Calculated properties

Within r²SCAN, quasi-harmonic to first order, orthorhombic Al3RbP6O20 in C222_1, No. 20 is found to have an axial thermal expansivity (1/c)(dc/dT) at 300 K from the r2SCAN meta-GGA of 5.2 ×10⁻⁶ K⁻¹.